With HSE06 ΔSCF on r2SCAN+rVV10 geometries, we obtain for a C atom (in C3H6O; bonded to 3 H and C; C-C 1.52 Å) of reacted acetone (inserted into a surface Si-O bond) on amorphous SiO2 with 4.1 OH per nm² (coverage 0.69 per nm²) (remark: not checked against measurements; one small patch, and a learned potential made the glass; the surface is metastable, as it has a lower form; other products may be lower) a core-level C 1s binding-energy shift (relative to C bonded to 3 H and C in gaseous acetone) of -0.36 eV.